Simulation summary

Crystal, Case, Theory, Remark, Result
"clean, dimerized Si₀.₅Ge₀.₅(100) with p(2x2) dimer buckling", "surface Si atom (bonded to Si and 2 Ge, and to Cl of the adsorbate; 0.7 Å below the adsorbate-free surface's top heavy atom) beside intact adsorbed ZrCl4, adsorbate coverage of 0.82 per nm²", r²SCAN ΔSCF on r²SCAN+rVV10 geometries, "its lab check passed, but had no case like this; one random arrangement of the alloy", BE(Si 2p3/2) relative to E_vac of the surface prior to adsorption (single-line experimental calibration) 104.88 eV; Si 2p3/2 binding energy shift relative to the substrate peak 0.67 eV; Si 2p3/2 BE shift from the substrate line (initial-state part only) 0.59 eV; screening component of the substrate-referenced silicon 2p3/2 binding-energy shift 0.08 eV
"bare Si(100), with buckled dimers (p(2×2))", "Si atom (bonded to 2 H and 2 N) of intact adsorbed SiH2(NHtBu)2, coverage 0.42 per nm²", HSE06 ΔSCF on r²SCAN+rVV10 geometries, "its lab check passed, but had no case like this; at best metastable, as a reacted form is lower", BE(Si 2p3/2) relative to E_vac of the surface prior to adsorption (single-line experimental calibration) 106.51 eV; Si 2p3/2 binding energy shift relative to the substrate peak 2.21 eV
bare β-Si3N4(10-10), "Si atom (in Cl2Si; bonded to 2 Cl, and to 2 N of the surface) of reacted SiCl4 (split into Cl2Si (on N) and 2 × Cl (on Si)), coverage 0.76 per nm²", r²SCAN ΔSCF on r²SCAN+rVV10 geometries, "its lab check passed, but had no case like this; other products may be lower", BE(Si 2p3/2) relative to E_vac of the surface prior to adsorption (single-line experimental calibration) 108.52 eV; Si 2p3/2 binding energy shift relative to the substrate peak 1.13 eV; Si 2p3/2 BE shift from the substrate line (initial-state part only) 1.08 eV; screening component of the substrate-referenced silicon 2p3/2 binding-energy shift 0.05 eV
clean anatase TiO₂(101), "Si atom (bonded to 3 H and N) of intact adsorbed SiH3(NiPr2), adsorbate coverage of 0.86 per nm²", PBEsol ΔSCF on r²SCAN+rVV10 geometries, "its lab check passed, but had no case like this", BE(Si 2p3/2) relative to E_vac of the surface prior to adsorption (single-line experimental calibration) 106.17 eV
"hydroxylated monoclinic HfO₂(1̄11) slab carrying 2.3 terminal OH groups, 2.3 bridging OH groups and 2.3 H₂O molecules per square nanometer of surface", "Si atom (in Cl3Si; bonded to 3 Cl, and to 2 O of the surface) of reacted SiCl4 (split into Cl3Si (on Hf and O) and Cl (with no bond to the surface)), adsorbate coverage of 0.76 per nm²", HSE06 ΔSCF on r²SCAN+rVV10 geometries, "its lab check passed, but had no case like this; other products may be lower", BE(Si 2p3/2) relative to E_vac of the surface prior to adsorption (single-line experimental calibration) 107.53 eV